Computed values

Task: estimate the PET-OMat-S (machine-learned potential) result for CaMgFeGa2 (space group P4/mmm) (remark: not the ground state).
Answer: bulk modulus K 61 GPa

Q: What does PET-OMAD-S (machine-learned potential) give for Cs2CuBrCl6 (space group I4/mmm)?
A: The Hill-averaged shear modulus G<sub>H</sub> is 6.56 GPa, the polycrystalline Young's modulus (Hill) is 17.14 GPa, the elastic constant C<sub>11</sub> is 27.62 GPa, the elastic constant C<sub>12</sub> is 21.32 GPa, the elastic constant C<sub>13</sub> is 1.03 GPa and the elastic constant C<sub>33</sub> is 32.66 GPa.

Task: estimate the PBEsol result for barium copper oxide (Ba<sub>2</sub>CuO<sub>3</sub>) (space group Immm) (+1.2% biaxial strain in the (001) plane).
Answer: average volume per atom 16.8 Å3/atom

Task: estimate the MEAM (force field) result for intermetallic Pt<sub>5</sub>Cu (space group P-62m) (remark: without LO-TO splitting).
Answer: highest-frequency Γ mode without LO–TO splitting 182 cm-1

Q: What does PBEsol give for intermetallic Au<sub>2</sub>CuIn (space group P4/mmm) (remark: doubtful: two programs disagree under PBEsol)?
A: The R at 589 nm is 66.84 %, the Im(ñ) at 589 nm is 3.561 and the optical constant n at 193 nm is 1.353.

Task: estimate the PBEsol result for La3HgO (space group Pm-3m).
Answer: formation energy per atom -1.43 eV atom⁻¹

Q: What does DSH give for C<sub>4</sub>H<sub>4</sub>N<sub>6</sub>S<sub>2</sub> (space group C2/c) (at 8 GPa)?
A: The calculated lowest direct band-gap energy E<sub>dir</sub> is 5.806 eV.

Task: estimate the r²SCAN+D3(BJ) result for WMo<sub>3</sub>S<sub>7</sub>Se (space group P3m1).
Answer: formation energy per atom -1.01 eV atom⁻¹

Q: What does r2SCAN give for intermetallic Y<sub>2</sub>IrPd<sub>3</sub> (space group R-3m) (at 8 GPa)?
A: The mean density of states in a window of roughly ±0.2 eV centred on E<sub>F</sub> is 0.699 states/eV per atom.

Q: What does PET-MAD-S 1.6 (machine-learned potential) give for Au<sub>2</sub>PSe (space group R-3m)?
A: The Hill-averaged shear modulus G<sub>H</sub> is 20.32 GPa, the polycrystalline Young's modulus (Hill) is 57.52 GPa, the elastic constant C<sub>11</sub> is 145.6 GPa, the elastic constant C<sub>12</sub> is 91.87 GPa, the elastic constant C<sub>13</sub> is 105.7 GPa and the elastic constant C<sub>33</sub> is 124.6 GPa.

Task: estimate the MGGAC result for Na2UF8 (space group I4/mmm).
Answer: m<sub>h</sub>* (harmonic average over directions) 4.527 m₀

Task: estimate the HSE06 result for Y<sub>2</sub>FeMoCSi<sub>2</sub> (space group Cm).
Answer: calculated E<sub>gap</sub> 0.00 eV

Q: What does r2SCAN give for Tl2NiSnTe4 (space group I-42m)?
A: The maximum local spin moment is 1.169 Bohr magnetons.

Q: What does MEAM (force field) give for intermetallic MnFe<sub>6</sub>Ni<sub>7</sub> (space group P4/mmm)?
A: The bulk modulus K is 177 GPa.

Q: What does PET-OMat-S (machine-learned potential) give for Co4FeVS8 (space group R3m)?
A: The bulk modulus K is 101 GPa.

Task: estimate the r²SCAN+D3(BJ) result for C<sub>3</sub>H<sub>9</sub>ISn (space group P2<sub>1</sub>/m) (at 1.5 GPa) (remark: doubtful).
Answer: d<sub>max</sub> from I to its first coordination shell 3.219 Å and dilatation ΔV/V -14.25 %

Q: What does r2SCAN give for indium iron cobalt nitride (In<sub>2</sub>FeCo<sub>9</sub>N<sub>3</sub>) (space group P-3m1)?
A: The lattice parameter along the a axis is 5.368 Å, the cell parameter along the c axis is 6.545 Å, the ρ is 8.722 g/cm3 and the mean nearest-neighbour distance is 2.047 Å.

Task: estimate the PBEsol result for yttrium nickel aluminum silicide (YNiAl<sub>4</sub>Si<sub>2</sub>) (space group R-3m).
Answer: formation energy per atom -0.47 eV atom⁻¹

Task: estimate the LDA result for intermetallic LiLuNiPb (space group F-43m).
Answer: electron effective mass m* 0.63 m₀

Q: What does PBE0@PBE give for Cd<sub>2</sub>MgS<sub>2</sub>Se (space group Imm2)?
A: The calculated E<sub>gap</sub> is 3.20 eV.

Task: estimate the r2SCAN result for yttrium scandium aluminum nitride (Y<sub>6</sub>ScAlN<sub>8</sub>) (space group P2/m).
Answer: average distance from the Al site to its 6 nearest neighbors 2.266 Å

Q: What does r2SCAN give for Al<sub>5</sub>N<sub>2</sub>P<sub>2</sub>Sb (space group R3m) (on the lattice of Ga5N2P2Sb) (remark: doubtful)?
A: The mean density of states in a window of roughly ±0.2 eV centred on E<sub>F</sub> is 0.161 states/eV per atom.

Q: What does rMS-RPBEl give for C<sub>7</sub>H<sub>8</sub>S (space group P2<sub>1</sub>) (at 4 GPa) (remark: doubtful)?
A: The electron effective mass m* is 1.30 m₀.

Task: estimate the r2SCAN result for rubidium indium sulfide (RbInS<sub>2</sub>) (space group R-3m).
Answer: calculated E<sub>gap</sub> 2.37 eV